First-principles data

compound  symmetry  system  method  result
orthorhombic PtSr$_{3}$  Cmcm  -  r2SCAN  ΔH$_{f}$ -0.5 eV atom⁻¹
Mg2Sb  P-3m1  -  r²SCAN+rVV10  electron effective mass 0.28 m_e
trigonal Ti$_{6}$MgCa$_{5}$O$_{18}$  P3  -  r2SCAN  ΔH$_{f}$ -3.4 eV atom⁻¹
tetragonal TaTi$_{2}$Ge$_{2}$  P4/mbm  -  r2SCAN  crystal density 8.76 g/cm^3; ΔE vs. competing phases -2 meV atom⁻¹; cohesive energy per atom 5.64 eV atom⁻¹; total DOS at the Fermi energy 0.44 per eV per atom
trigonal Hf$_{2}$NCl$_{2}$  P$\bar{3}$m1  wavelength: 633, thickness: 10  PBEsol, from the optical spectrum  intraband plasma frequency 4.51 eV
cubic Ir$_{2}$MgSc  Fm$\bar{3}$m  -  r2SCAN  bulk resistivity at room temperature 4 μΩ·cm
hexagonal PdPo  P6$_{3}$/mmc  -  r2SCAN  width of the photon-energy range with indefinite permittivity 0.00 eV; chroma C* 5; lightness in CIE L*a*b* colour space 87; a* (+ red, − green) -1; CIELAB yellow-blue coordinate b* 5; minimum plasma energy over polarizations 5.93 eV
BiGaO3  R3c  -  HSE06  net magnetization 0.0 μB/atom
orthorhombic ScOCl  Pmmn  -  r²SCAN+rVV10 with independent particles and HSE06's gap  high-frequency dielectric constant ε$_{∞}$ in the independent-particle approximation 3.42; Abbe value 38.4; spread in the absorption edge across light polarizations 0.31 eV; photovoltaic efficiency limit for an absorber thickness of 500 nm 0.0 %; absorption coefficient at 589 nm 0.00 per μm
BaSnV2O8  C2/m  -  r2SCAN  ΔH$_{f}$ -2.6 eV atom⁻¹
CsLa2GeCl2  P-3m1  -  r²SCAN+rVV10  ΔH$_{f}$ -1.8 eV atom⁻¹
La2BiN  P4/nmm  -  r²SCAN with spin-orbit coupling  signed inversion gap at the r2SCAN level (positive if normal, negative if inverted) -0.22 eV